Computed values

Si, N–Pt complex (N_Si–Pt_Si), charge state +1 by r²SCAN (remark: such values missed their lab check; one k-point can split like atoms by about 0.3 eV; the frozen core may make Si's shifts 10 to 20% too large) -> Si 2p core-electron binding energy shift ΔCEBE referenced to defect-free bulk (initial-state model, mean of 3 atoms at a distance of 2.5 Å from the defect centre) 1.22 eV, Si 2p core-electron binding energy shift ΔCEBE referenced to defect-free bulk (initial-state model, mean of 3 atoms at a distance of 3.1 Å from the defect centre) 0.71 eV, Si 2p core-electron binding energy shift ΔCEBE referenced to defect-free bulk (initial-state model, mean of 6 atoms at a distance of 3.8 Å from the defect centre) 0.36 eV, Si 2p core-electron binding energy shift ΔCEBE referenced to defect-free bulk (initial-state model, mean of 3 atoms at a distance of 4.5 Å from the defect centre) 0.16 eV
low quartz (SiO2), C–F complex (C_O–F_i), charge state +1 by r²SCAN (remark: such values missed their lab check; the frozen core may make Si's shifts 10 to 20% too large) -> initial-state Si 2p core-level binding-energy shift relative to the perfect crystal (single atom 2.2 Å from the defect center, lower value of the 2 inequivalent sites at that distance) 1.10 eV, initial-state chemical shift of the silicon 2p binding energy, referenced to the perfect lattice, for the atom with the higher value of 2 distinct kinds lying 2.2 Å from the centre of the defect 1.20 eV, initial-state Si 2p core-level binding energy shift relative to the pristine crystal for an atom 3.3 Å from the defect center 0.79 eV, initial-state Si 2p core-level binding energy shift relative to the pristine crystal for an atom 3.6 Å from the defect center 0.69 eV
4H-SiC in P63mc, substitutional O impurity at the C site (O_C), 4H, q = 0, C site (4 × Si at 1.89 Å) by r²SCAN (remark: such values missed their lab check; the frozen core may make Si's shifts 10 to 20% too large) -> initial-state Si 2p core-level binding energy shift relative to the pristine crystal for an atom 4.6 Å from the defect center 0.18 eV